Simulation summary

Compound; Case; Method; Remark; out-of-plane IR intensity per cell [km/mol]
α-cristobalite SiO2(101) with a single-silanol density of 4.9 nm⁻²; band of the Mo-O stretch of O bonded to Mo (one mode per cell) at the reacting site before the step O-MoOCl3* + H → O-MoOCl2* + HCl (earlier: MoOCl4 binds at O-H and loses Cl as HCl), cell area 1.6 nm²; GGA-PBEsol; not checked against measurements; 11